{"compound": "Nb4CN2", "space_group": "No. 119", "method": "DFT-PBEsol", "enthalpy of formation [eV/atom]": -1.0}
{"compound": "MgLaHg2", "space_group": "No. 225", "method": "DFT-PBE", "enthalpy of formation [eV/atom]": -0.5}